DFT results

| Compound | System | Functional | Remark | Result |
|---|---|---|---|---|
| NaTaO3 in its perovskite form | single-domain Pnma film, (001) epitaxy, isotropic in-plane strain -1%, pseudocubic b ≥ a, lattice vectors held fixed, 0 K | DFT-PBEsol | the same calculation in r2SCAN+rVV10 missed its lab check; the soft mode is very sensitive to the pseudopotentials | relative permittivity normal to the film between −1 and +1 MV/cm 167; out-of-plane ΔP at 1 MV/cm 14.67 μC/cm²; stored energy density U (E = 1 MV/cm, out of plane) 5.77 J/cm³ |
| one Ga atom on a free-standing 1H-MoSe2 monolayer with an Se tetravacancy, two adjacent sites vacant in both the top and bottom faces | - | r²SCAN+rVV10 | this method missed its lab check | E_bind at the most favourable binding site, free-atom reference, positive when bound 3.31 eV; ΔETS for atom permeation, referenced to the gas-phase atom -3.19 eV; most favourable site energy per Ga atom relative to bulk Ga -0.28 eV; energy change on moving one Ga atom from the bulk to the transition state for crossing the sheet -0.16 eV; ΔE at the most stable site, relative to an adatom on the defect-free sheet -2.07 eV; energy at the through-sheet saddle point with respect to an adatom on the defect-free sheet -1.94 eV |
| product complex in the MoCl4 + SiCl4 abstraction channel of the gas-phase MoCl5 + SiCl3 reaction | triplet state | PBE0-D3(BJ)//ωB97X-D3(BJ) | not checked against measurements | H_rel (298 K, separated reactants as zero) -275.3 kJ/mol |
| AlH adsorbed on Al/Sc-terminated Al3Sc(111) | - | optB88-vdW//rev-vdW-DF2 | the same calculation in rev-vdW-DF2 missed its lab check | ΔE_form with Al(s) and H2(g) as reference states -0.22 eV |
| polar o-ZrO2 co-doped on the cation sublattice with Ca (3.12%) and Nb (6.25%) | zero stress, one Zr29Nb2CaO64 special quasirandom structure (SQS) | DFT-r2SCAN | not checked against measurements | arithmetic mean of the Voigt and Reuss bulk moduli 195 GPa; GH 103 GPa |
| a-InGaZnO4 | In atom (with a share of the trapped electrons; neighbours O at 2.11, 2.16 and 2.34 Å; nearest metal Ga at 2.62 Å; 1.58 Å from the defect) at an O vacancy (charge 0; the missing O was bonded to 1 In, 1 Ga and 1 Zn; nearest metals In at 1.6 Å, Ga at 1.6 Å, Zn at 2.7 Å, Zn at 3.1 Å and Ga at 3.4 Å) | LAK ΔSCF on r²SCAN geometries | not checked against measurements; a learned potential made the glass | ΔEB(In 3d) with respect to the pristine-film In average -0.15 eV |
| crystalline SiO2 in the α-cristobalite form, (101) face, with 4.9 F atoms/nm² | ligand transfer F* + In(CH3)3 → CH3* + InF(CH3)2, which hands CH3 to a top Si atom (originally bonded to 3 O and 1 F), in-plane supercell area: 1.63 nm2 | HSE06-D3(BJ)//r²SCAN+rVV10 | r2SCAN+rVV10 missed its lab check on barriers | barrier height measured from the adsorbed state 0.92 eV; ETS − E_separated reactants 0.43 eV; reverse activation energy from the adsorbed products 1.11 eV; highest overall barrier between any state and a later state, with the desorption step counted 0.92 eV |
| amorphous Al2O3 with a surface OH density of 7.2 nm⁻² | F atom (bonded to Cl; one of 2 alike) of intact adsorbed ClF3, θ = 0.90 nm⁻² | PBEsol ΔSCF on r²SCAN+rVV10 geometries | its lab check passed, but had no case like this; one small patch, and a learned potential made the glass; the surface is metastable, as it has a lower form; at best metastable, as a reacted form is lower; less sure, as electrons probably drifted into a level that the hole pulls down | F 1s XPS binding energy referred to the vacuum level of the surface before adsorption and calibrated to a single measured peak 690.66 eV |